DFT results

| Compound | Symmetry | System | Theory | Remark | Surface energy [J/m²] | lab value |
|---|---|---|---|---|---|---|
| GeNiSi | F-43m | (110) face, film thickness 7.8 Å | DFT (LDA) | doubtful: it includes the strain energy of another functional's geometry | 1.23 | - |
| insoluble anhydrite (CaSO4) | - | (001) face, film thickness 10.5 Å | DFT-PBEsol | - | 0.36 | - |
| NiFe | Cccm | (001) surface, 3.7 Å film | RPBE | doubtful: it includes the strain energy of another functional's geometry | 2.41 | - |
| Ti2Nb5 | C2/m | (110) surface, 4.5 Å film | PET-OMAD-S (machine-learned potential) | - | 2.16 | - |
| Rh2O3(II)-type Al2O3 | - | (100) face, film thickness 7.1 Å | rigid-ion Morse (force field) | - | 2.58 | Al2O3 (phase not stated): mean surface energy 0.905 J/m² (face) |
| Sr2Pb3 | P4/mbm | (100) face, film thickness 16.9 Å | optB88-vdW | - | 0.58 | - |
| TaN | P-62m | (10-10) surface, 12.0 Å film | DFT-PBEsol | - | 2.99 | - |
| Ga3Al2P3As2 | R3m | (11-20) face, film thickness 5.8 Å | PET-OMat-S (machine-learned potential) | - | 0.75 | - |
| rocksalt ScN | Fm-3m | (001) face, film thickness 13.6 Å | DFT-PBE | - | 1.18 | - |
| Hf2SiSn | P21/m | (010) surface, 3.9 Å film | DFT-PBE | doubtful: it includes the strain energy of another functional's geometry | 1.41 | - |
| InAlCTe | R3m | (11-20) face, film thickness 5.3 Å | DFT-PBEsol | - | 0.62 | - |
| MnCo2Pd | P4mm | (110) face, film thickness 7.8 Å | DFT-PBE | - | 1.85 | - |
| ZrWC2 | P-6m2 | (11-20) surface, 4.6 Å film | DFT-PBEsol | - | 3.47 | - |
| Ru2CoCuAl2 | Cmmm | (100) face, film thickness 6.2 Å | DFT-PBE | - | 2.15 | - |
| CdCu2 | I4/mmm | (110) surface, 4.4 Å film | DFT-PBE | - | 0.89 | - |
| w-BN | P6_3mc | (10-10) face, film thickness 11.1 Å | PBE+D2 | doubtful: it includes the strain energy of another functional's geometry | 2.59 | - |
| Pt4GeSi | C2/m | (100) surface, 6.6 Å film | r²SCAN+SOC | doubtful: it includes the strain energy of another functional's geometry | 1.26 | - |
| ZrTiN | Cmmm | (010) surface, 15.4 Å film | DFT (LDA) | doubtful: it includes the strain energy of another functional's geometry | 2.81 | - |
| In2Ga3P2As3 | Imm2 | (010) face, film thickness 4.1 Å | LAK | doubtful: it includes the strain energy of another functional's geometry | 0.54 | - |
| LuNi4P2 | P42/mnm | (001) surface, 3.5 Å film | DFT-PBEsol | - | 2.10 | - |
| CaZrNP | R3m | (11-20) face, film thickness 5.3 Å | BLYP | doubtful: it includes the strain energy of another functional's geometry | 0.82 | - |
| HfMoN2 | P-6m2 | (11-20) face, film thickness 7.4 Å | DFT-PBEsol | - | 1.76 | - |
| SnSi2N4 | P2_1/m | (010) face, film thickness 6.1 Å | DFT-PBEsol | - | 2.03 | - |
| TaW | Pm-3m | (110) surface, 11.5 Å film | WC | doubtful: it includes the strain energy of another functional's geometry | 3.11 | - |